DFT results

In-site Ga (Ga_In) (site 2 of 4) in In4N3P (P3m1) (1 in 16) was studied in r2SCAN+SOC, where its average DOS within approximately ±0.4 eV of the Fermi level equals 0.076 states/eV per atom.

A neutral vacancy on the Sn sublattice (V_Sn) (site 1 of 3) in Ca2IrSn8 (P4/mmm) (33-atom cell) was studied in HSE06, where its average DOS within approximately ±0.4 eV of the Fermi level equals 0.349 states/eV per atom.